reaction TiCpCl3* → TiCpCl2* + Cl* on Si-terminated C54-TiSi2(111) precovered with 18.4 Si per nm², periodic surface cell of 1.36 square nanometres / harmonic transition-state theory on rev-vdW-DF2 (remark: this method missed its lab check on clean surfaces' barriers; the surface itself rearranges; the layer rearranges into a lower form than its reference; an adsorbed state may be short-lived; the layer is metastable; only an estimate, as no saddle converged; may be too fast, as any rise to the separated fragments isn't counted; a reactant or product has no intact minimum) / log10 of the backward rate constant in s⁻¹ (300 °C, per site at unit coverages) -0.2